Simulation summary

We ran r2SCAN on TiIrBi (space group F$\bar{4}$3m) (lattice fixed to that of TiCoBi) and found that its calculated E$_g$ (direct) is 2.049 eV.

We ran DD-r2SCANH on Zr$_2$S$_4$Br$_3$Cl (space group P1) and found that its calculated E$_g$ (direct) is 3.086 eV.

When Cs3TlF4 (space group R3m) (-1% biaxial strain in the (0001) plane) is calculated with GW (G₀W₀@r2SCAN), the calculated E$_g$ (direct) is 7.267 eV.

We ran HSE06 on AuGaS2 (space group I-42d) and found that its calculated E$_g$ (direct) is 1.000 eV.

When BaAl2ZrO6 (space group P-3m1) is calculated with PBEsol, the calculated E$_g$ (direct) is 2.368 eV.

When Ga$_3$AlAs$_3$Sb (space group R3m) (under +2.4% shear between [0001] and [1$\bar{1}$00]) is calculated with r2SCANh, the calculated E$_g$ (direct) is 0.780 eV.

We ran PBEsol on CsZnBiF$_6$ (space group P312) (-1.5% isotropic strain within the (10$\bar{1}$0) plane) and found that its calculated E$_g$ (direct) is 4.725 eV.

When InMoO$_4$F (space group C2/m) is calculated with DD-RSH-CAM, the calculated E$_g$ (direct) is 7.867 eV.

We ran HSE06@PBE on α-LiAlO2 (space group R-3m) and found that its calculated E$_g$ (direct) is 8.416 eV.

When Ta$_2$WO$_8$ (space group Cm) is calculated with HSE06, the calculated E$_g$ (direct) is 3.613 eV.

We ran TASK on InAl$_2$GaBAs$_5$ (space group Cm) (+1% isotropic strain within the (001) plane) and found that its calculated E$_g$ (direct) is 1.270 eV.

When Ga$_4$As$_3$Bi (space group P$\bar{4}$3m) is calculated with r2SCAN0, the calculated E$_g$ (direct) is 1.184 eV.